{"compound": "monoclinic ZrO2(-111) hydroxylated to 4.5 bridged OH groups/nm²", "system": "C atom (bonded to 3 H and C; one of 6 alike) of intact adsorbed SiH2(NHtBu)2, 0.75 nm⁻² coverage", "method": "r2SCAN ΔSCF on r2SCAN+rVV10 geometries", "remark": "its lab check passed, but had no case like this; a bond of the surface opens", "C 1s binding energy (referenced to the vacuum level of the adsorbate-free surface, calibrated to one measured line) [eV]": 289.33}
{"compound": "hexagonal tantalum aluminum carbide (Ta2AlC)", "space_group": "P63/mmc", "system": "Ta-site Au", "method": "RPBE on r2SCAN geometries", "remark": "not checked against measurements", "heat of solution of gold (references: bulk Au and bulk Ta) [eV]": 2.65}
{"compound": "NH2/H-terminated AlN(10-10) (one NH2 on each top-layer Al, one H on each top-layer N)", "system": "C atom (bonded to 3 H and Al; C-Al 1.97 Å) of intact adsorbed AlMe3, 1.08 nm⁻² coverage", "method": "PBEsol ΔSCF on r2SCAN+rVV10 geometries", "remark": "not checked against measurements", "C 1s binding energy shift relative to C bonded to 3 H and Al in gas-phase trimethylaluminum [eV]": -2.44}
{"compound": "In on Si's site near the interface of amorphous SiO2 on amorphous InGaZnO4 (model 2)", "system": "4-coordinated site (all O) in amorphous SiO2, 3.0 Å away from interface 1", "method": "hybrid DFT (HSE06)", "remark": "one site in one model; involves a charge at which the stack's own anions bond to each other; this method missed its lab check", "disproportionation energy U_eff for 2 D^q → D^(q+1) + D^(q−1), q = 0 [eV]": -0.13}
{"compound": "S adsorbed on clean Si(100)-p(2×2) with tilted dimers, 10.2 atoms/nm²", "system": "cell area 1.18 nm²", "method": "RPBE//r2SCAN+rVV10", "remark": "a rebuilt layer, which a real surface needn't reach; r2SCAN+rVV10 missed its lab check on level shifts", "surface-modification-induced change in vacuum level relative to the electrostatic potential at the slab center [eV]": 0.69}
{"compound": "hexagonal palladium silicide (Pd2Si)", "space_group": "P-62m", "system": "dissolved Pt, chemical potentials bounded by the elemental phases or spontaneous vacancy formation, competing compounds not considered", "method": "optB86b-vdW on r2SCAN geometries", "remark": "not checked against measurements; this route is in doubt", "equilibrium E_a for interstitial diffusion from the ground-state site, Pd-rich [eV]": 2.01, "equilibrium E_a for interstitial diffusion from the ground-state site, Si-rich [eV]": 3.02}
{"compound": "CH2CHCH(CH2)O adsorbed on Ir(100)", "method": "rev-vdW-DF2", "shortest C–Ir bond length between adsorbate and surface [Å]": 2.11, "shortest O–Ir bond length between adsorbate and surface [Å]": 2.09, "maximum C-C bond length within the adsorbate [Å]": 1.52, "d_C–O of the adsorbed species [Å]": 1.47}
{"compound": "Ge(100)-(2×1), with one H on each dimer atom, after replacing 4.7 H per nm² by F", "system": "removal of one surface atom as GeF4(g), 1.28 nm² cell", "method": "rev-vdW-DF2//r2SCAN+rVV10", "remark": "not checked against measurements; an upper bound", "E_removal (easiest site found, any ligands from the surface) [eV]": 3.04}